Calculated properties

a-SiO2 with a surface OH coverage of 4.1 per nm², reaction O-H* + Hf(OtBu)4 → O-Hf(OtBu)3* + tBuOH (Hf(OtBu)4 = tetrakis(tert-butoxo)hafnium) at a full inhibitor layer of trimethoxy(propyl)silane (bound by Si(nPr)(OMe)3 + H* → SiC5H13O2* + CH4O; 2.8 per nm²), less one molecule per cell,, 1.45 nm² cell; optB88-vdW//r2SCAN+rVV10 (remark: not checked against measurements; crowded by its periodic images; one patch of a glass that a learned potential made; the slab has a lower form); activation barrier (from the adsorbed state) 1.65 eV
corundum (aluminum(III) oxide), defect pair of Cl replacing O and an O self-interstitial (Cl_O–O_i), charge +1, atom: Cl with 4 Al at 2.17 to 2.30 Å and 8 O at 2.65 to 2.80 Å, part of the defect; HSE06 ΔSCF on r2SCAN geometries (remark: such values missed their lab check, which had only other elements); core-level Cl 2p binding-energy shift (relative to Cl on O's site at charge +1) 0.03 eV